{"formula": "tetragonal ScRh2Si2", "sg": "I4/mmm, #139", "case": "Ni-for-Rh substitution (Ni_Rh), site fraction 1/10", "xc": "GGA-PBEsol", "energy of substitution [eV]": 0.8}
{"formula": "tetragonal BeCu2SiTe4", "sg": "I-42m, #121", "case": "Pd-for-Cu substitution (Pd_Cu), site fraction 1/8", "xc": "HSE", "theoretical maximum bandgap in the neighbourhood of the Fermi energy [eV]": 0.487, "theoretical E_gap (HOMO-LUMO) [eV]": 0.000}
{"formula": "tetragonal PdZn8", "sg": "I4/mmm, #139", "case": "(110)-oriented surface, 11.5 Å slab", "xc": "r2SCAN+SOC", "DOS within ~0.2 eV of EF [states/eV per atom]": 0.277}
{"formula": "Tl2HgSnTe4", "sg": "I-42m", "case": "(100) surface, 4.2 Å film", "xc": "WC", "remark": "doubtful: it includes the strain energy of another functional's geometry", "surface formation energy [J/m^2]": 0.2}
{"formula": "monoclinic La2ZnSi", "sg": "P21/m, #11", "case": "neutral Zn on the La site (Zn_La) (next to 4 Si and 3 Zn), 32 atoms/cell", "xc": "GGA-PBEsol", "DOS within ~0.4 eV of EF [states/eV per atom]": 0.923}
{"formula": "La6PSb5", "sg": "C2/m", "case": "(010) surface, 20.3 Å film", "xc": "HSE", "E_vac − EF [eV]": 3.9}
{"formula": "hexagonal ZrCu3", "sg": "P63/mmc, #194", "case": "(10-10)-oriented surface, 9.7 Å slab", "xc": "HISS", "E_vac − EF [eV]": 3.7}
{"formula": "CsRbBr2F2", "sg": "Cmcm", "xc": "GGA-PBEsol", "volume [A^3/atom]": 28}
{"formula": "LiIrPb2O6", "sg": "R3", "case": "Mg substituting for Li, 1 in 4", "xc": "WC", "DOS within ~0.4 eV of EF [states/eV per atom]": 0.387}
{"formula": "monoclinic Ga3Al5As8", "sg": "Pm, #6", "case": "neutral vacancy on the As sublattice (V_As) (site 5 of 8), 64 atoms/cell", "xc": "PBEsol+D3(BJ)", "theoretical maximum bandgap in the neighbourhood of the Fermi energy [eV]": 0.722, "theoretical E_gap (HOMO-LUMO) [eV]": 0.000}
{"formula": "Tl2CuAsO4", "sg": "P21", "case": "Sb substituting for As, 1 in 4", "xc": "vdW-DF2", "remark": "doubtful: it includes the strain energy of another functional's geometry", "energy of substitution [eV]": 0.4}
{"formula": "monoclinic In2Ga3PAs4", "sg": "Cm, #8", "case": "neutral vacancy on the Ga sublattice (V_Ga) (next to 2 As and 2 P), pure-element reservoirs, 30-atom supercell", "xc": "r2SCAN+D3(BJ)-ATM", "remark": "doubtful", "defect formation energy [eV]": 4.0}